When Sr3Au5 [Cmcm] is calculated with r²SCAN, the wavelength of the reflectance dip is 620 nm and the dip reflectance is 44 %.

We ran r2SCAN+rVV10 on CsAgLaBr6 [C2, #5] and found that its number of 5p electrons per cesium atom in filled states is 6.0, its occupied Cs 5p band center relative to the valence band maximum is -7.01 eV, its number of 4d electrons per silver atom in filled states is 9.6, its occupied Ag 4d band center relative to the valence band maximum is -3.40 eV, its number of 5d electrons per lanthanum atom in filled states is 1.6 and its number of 4f electrons per lanthanum atom in filled states is 0.2.

We ran r2SCAN+rVV10 shifted to the HSE06 gap on RbSrSbCl6 [P312, #149] and found that its photon energy hν at the 1 per micron onset of direct absorption is 4.39 eV, its computed onset energy in excess of the band gap Eg is 0.03 eV, its photon energy hν at the 10 per micron onset of direct absorption is 4.49 eV, its absorption coefficient at 589 nm from direct transitions is 0.00 per μm and its photovoltaic efficiency limit of a 0.5 μm film from direct optical transitions is 0.0 %.

When La3RhPt8 [R-3m, #166] is calculated with r²SCAN, the mean atoms-in-molecules (AIM) charge on La is 1.62 e, the mean atoms-in-molecules (AIM) charge on Rh is -0.38 e and the mean atoms-in-molecules (AIM) charge on Pt is -0.56 e.

We ran r²SCAN on Rb3Hg2Cl2F5 [I4/mmm, #139] and found that its E_above_hull is 1 meV atom⁻¹, its E_coh per atom is 2.95 eV per atom, its mass density is 5.19 g/cm3 and its formation energy with SOC is -2.097 eV per atom.

When Fe10OF19 [P1] is calculated with r2SCAN+U, the formation enthalpy is -2.5 eV per atom.

When BiSc8S4 [I4/m] is calculated with r²SCAN, the CIE 1976 lightness is 74, the color coordinate a* is 1, the b* is 10 and the C* is 10.

We ran r²SCAN on Mn2Pd5Pt2 [P-1, #2] and found that its elastic tensor component C45 is -16.7 GPa, its elastic tensor component C46 is 9.9 GPa and its elastic tensor component C56 is -3.0 GPa.

When C16H20CoN14 [P-1, #2] is calculated with r2SCAN+rVV10, the average volume per atom is 9 Å³/atom.

We ran r2SCAN+rVV10 on HgSe [Pmmn, #59] and found that its solar absorptance αs (opaque) is 65 %, its daylight transmittance of a 10 nm film is 39 %, its width of the hyperbolic region is 0.00 eV and its absorptive part ε2 of the interband dielectric function averaged from 800 to 2500 nm is 3.1.

We ran r2SCAN+rVV10 shifted to the HSE06 gap on Pb4MnS5 [I4, #79] and found that its long-wavelength refractive index is 3.37, its high-frequency relative permittivity is 11.3, its real part of the complex refractive index at 589 nm is 4.18, its double refraction at long wavelengths is 0.010, its birefringence at 589 nm is 0.079 and its photon energy hν at the 1 per micron onset of direct absorption is 1.66 eV.

When Sc2CoAs [Amm2, #38] is calculated with r²SCAN, the density of electronic states at εF is 0.28 per eV per atom.